r2SCAN predicts that MnNiO7V2 (space group C2, No. 5) (-1.5% uniaxial deformation along [001]) (remark: not the ground state) has a unit-cell edge length a of 6.386 Å, a unit-cell edge length b of 8.608 Å, a lattice constant c of 4.900 Å, a ρ_calc of 4.134 g/cm^3, an average nearest-neighbor distance of 1.773 Å and a shortest Ni–neighbor distance in the first coordination shell of 2.033 Å.